{"compound": "Co at the (10-13)[1-210] symmetric tilt grain boundary in hcp Ru", "system": "substituting for Ru, 1.5 solute atoms per nm²", "method": "PBEsol + Landauer transport", "remark": "the same calculation in r2SCAN missed its lab check on pure metals' clean boundaries; the functionals differ widely on the added resistance; what a magnetic solute adds depends strongly on the functional; the functionals differ on the solute's moment; may not be converged; its magnetic state is unsure", "specific resistance of one spin channel alone (spin up) [fΩ m²]": 0.663, "specific resistance of one spin channel alone (spin down) [fΩ m²]": 0.641}
{"compound": "bare rutile-phase TiO2 (110) substrate", "system": "N atom (in C6H18HfN3; bonded to 2 C and Hf, and to Ti of the surface) of the adsorbed product of the step Hf(NMe2)4 → Hf(NMe2)3* + NMe2*, adsorbate coverage of 0.87 per nm²", "method": "r2SCAN+rVV10", "remark": "the product may have lower forms", "shortest bond length N-C [Å]": 1.47, "longest bond length N-C [Å]": 1.48, "bond length N-Hf [Å]": 2.29, "bond length N-Ti (to the surface) [Å]": 2.12, "height above the adsorbate-free surface's top heavy atom [Å]": 1.0}
{"compound": "amorphous Al2O3 with 7.2 OH per nm²", "system": "O atom (bonded to O and Al of the surface; accepting an H bond from O) of adsorbed atomic O, coverage 0.90 per nm²", "method": "PBEsol ΔSCF on r2SCAN+rVV10 geometries", "remark": "not checked against measurements; one small patch, and a learned potential made the glass; the surface is metastable, as it has a lower form; at best metastable, as a reacted form is lower; a bond of the surface opens; less sure, as electrons probably drifted into a level that the hole pulls down", "core-level O 1s binding-energy shift (relative to O bonded to 2 H in gaseous H2O) [eV]": -2.45}
{"compound": "Mn at the symmetric Σ5 (310)[001] tilt GB in Mo (bcc)", "system": "solute coverage 1.27 atoms/nm²", "method": "DFT-r2SCAN", "remark": "this method missed its lab check", "segregation energy from its most stable site in bulk Mo (negative if bound) (most stable site) [eV]": -0.22}